1. CoNi₃ [Imm2]: DFT-PBEsol bulk modulus K 233 GPa
2. V₄Co₃Os [Im3̄m]: DFT-PBEsol volume 12.2 A^3/atom
3. PbCd2Te3 [Pmn21], neutral Te vacancy (next to 3 Cd and 1 Pb), 24-atom cell: DFT-HSE06 theoretical widest DOS gap near the Fermi level E_F 1.258 eV, theoretical energy gap between occupied and unoccupied states 1.258 eV
4. cubic BaFeO₃: DFT-r2SCAN near-Fermi-level density of states (DOS, window half-width ≈ 0.4 eV) 0.156 states/eV per atom, largest local magnetic moment (spin contribution) 3.389 Bohr magnetons
5. ScSi₂NbO₈ [I4̄], neutral F at an interstitial site, 48-atom host supercell, chemical potentials taken from the elemental phases: AM05 (remark: doubtful: it includes the strain energy of another functional's geometry) formation energy 1.67 eV
6. KLi₂AsBr₆ [R3̄]: PET-OMAD-S (machine-learned potential) volume 30.1 A^3/atom
7. titanium(IV) sulfide [I4₁/amd]: LC-ωPBE (remark: doubtful) theoretical widest DOS gap near the Fermi level E_F 4.336 eV, theoretical energy gap between occupied and unoccupied states 4.336 eV; vs experiment: TiS2 (C6 (CdI2 type), P-3m1): optical gap 0.7 eV (298 K, near-stoichiometric, slightly Ti-rich)
8. InSnVBr₆ [P312], Se substituting for Br, substitution level 1/18: DFT-r2SCAN theoretical widest DOS gap near the Fermi level E_F 0.848 eV, theoretical energy gap between occupied and unoccupied states 0.123 eV
9. Ir4YBiO12 [C2/m]: DFT-r2SCAN theoretical VBM–CBM gap 0.00 eV
10. ZrNb₂MoN₄ [P3m1], neutral native N interstitial, supercell of 32 atoms: DFT-PBEsol near-Fermi-level density of states (DOS, window half-width ≈ 0.4 eV) 0.327 states/eV per atom
11. LaScAgGa(110) [F4̄3m], thickness t = 12.6 Å: DFT-HSE06 work function φ 3.18 eV
12. CrPd2O6, sheet: DFT-PBEsol largest local magnetic moment (spin contribution) 1.756 Bohr magnetons
13. RuAl₂(001) [I4/mmm], thickness t = 12.6 Å: DFT (LDA) (remark: doubtful: it includes the strain energy of another functional's geometry) surface energy γ 1.83 J/m²
14. Mg2Ga5 [I4/mmm], Cu substituting for Mg, 1 in 12: DFT-PBEsol ΔE_sub 0.85 eV
15. LaAg6Al6 [C2/m], neutral B interstitial, 26-atom cell: DFT-r2SCAN near-Fermi-level density of states (DOS, window half-width ≈ 0.4 eV) 0.275 states/eV per atom
16. ZrWMoS6, neutral S vacancy (next to 1 Mo and 2 Zr) in a sheet, 27-atom cell, from the pure elements: DFT-HSE06 (remark: doubtful: it includes the strain energy of another functional's geometry) formation energy 2.52 eV
17. WCo₂Pt [I4̄m2]: r2SCAN+rVV10 (remark: doubtful: it includes the strain energy of another functional's geometry) E_f -0.07 eV/atom
18. Ba₄Ag₂N(010) [P2₁/m], thickness t = 3.8 Å: DFT-HSE06 (remark: doubtful: it includes the strain energy of another functional's geometry) surface energy γ 0.32 J/m²
19. MgZrPdCu [F4̄3m]: EAM (force field) lowest optical phonon frequency at Γ (imaginary shown as negative) 147.4 1/cm
20. K₂FeC₄O₄ [Fddd], Mn substituting for Fe, substitution level 1/4: r2SCAN+rVV10 cell spin magnetic moment 1 Bohr magnetons, largest local magnetic moment (spin contribution) 0.151 Bohr magnetons
21. Rb2NiSb2, (100) film, about 7 Å thick (on the ordered crystal's own axes), with Bi for the outermost Sb: DFT-HSE06 ionization potential (IP) 2.90 eV
22. Ba₂Ir₃O₉ [I23], Sb substituting for Ir, substitution level 1/6: TM near-Fermi-level density of states (DOS, window half-width ≈ 0.4 eV) 0.488 states/eV per atom
23. ordered Mg₂.₅Zn₀.₅In [C2/m]: DFT-r2SCAN near-Fermi-level density of states (DOS, window half-width ≈ 0.4 eV) 0.361 states/eV per atom
24. Sr₂NiCuSb₂ [P6̄m2], Fe substituting for Ni, substitution level 1/4: DFT-r2SCAN (remark: doubtful) near-Fermi-level density of states (DOS, window half-width ≈ 0.4 eV) 0.379 states/eV per atom
25. ordered SnSe₁.₅Te₀.₅ [Pm], neutral Te antisite on the Sn site (next to 5 Se and 1 Te), supercell of 24 atoms: HSE06+D3(BJ) theoretical widest DOS gap near the Fermi level E_F 0.445 eV, theoretical energy gap between occupied and unoccupied states 0.445 eV
26. Al₂BAs₃ [I4̄m2], neutral vacancy on the Al sublattice, supercell of 30 atoms: DFT-r2SCAN cell spin magnetic moment 0.999 Bohr magnetons, largest local magnetic moment (spin contribution) 0.148 Bohr magnetons
27. Pd₂AuZn [P4/mmm], neutral Pd antisite on the Zn site, supercell of 32 atoms: DFT-PBEsol near-Fermi-level density of states (DOS, window half-width ≈ 0.4 eV) 0.366 states/eV per atom
28. Sc₄Al₃N₇ [Cm], neutral vacancy on the Sc sublattice (site 1 of 4), 42-atom host supercell, chemical potentials taken from the elemental phases: r2SCAN+D3(BJ)-ATM formation energy 9.62 eV
29. CuRuBr₆ [C2/m], two-dimensional crystal, 2 layers thick: DFT (LDA) (remark: doubtful) work function φ 6.32 eV
30. Ba₃ScNb₂O₉ [P3̄m1], neutral vacancy on the O sublattice (next to 1 Nb and 1 Sc), 30-atom host supercell, chemical potentials taken from the elemental phases: DFT-PBEsol formation energy 6.36 eV
31. MgMnAu2 [P4/mmm], Ag substituting for Mg, 1 in 8: DFT-PBEsol ΔE_sub 0.90 eV
32. SrAuSi [P3m1], neutral Si vacancy, 54-atom cell, from the pure elements: WC (remark: doubtful: it includes the strain energy of another functional's geometry) formation energy 1.40 eV